Calculations on YBa3Te4 (P2/c, #13) with r²SCAN+rVV10 yield a formation energy per atom of -1.93 eV per atom.
Calculations on Au4AgPd (P-1, #2) with DFT-r2SCAN yield an average volume per atom of 17.0 Å^3/atom.
Calculations on Ta3Ag2TeS6 (Amm2, #38) with DFT-r2SCAN yield a centroid of the occupied Te 5p PDOS (E_F = 0) of -2.80 eV, a S 3p PDOS per atom integrated over occupied states of 4.5 and a centroid of the occupied S 3p PDOS (E_F = 0) of -4.06 eV.
Calculations on MoCrCsF6 (C2/c, #15) with r²SCAN+U yield an average volume per atom of 19.8 Å^3/atom.